Calculated properties

Task: estimate the SG4 result for the (100) monoclinic Cu₅Ge surface (space group C2/m) (3.8 Å film).
Answer: density of states within about 0.2 eV of the Fermi level 0.370 states/eV per atom

Q: What does HSE06+D3(BJ) give for monoclinic ordered Hf₀.₆Ti₀.₄SSe (space group Cm)?
A: The calculated smallest direct gap is 0.706 eV.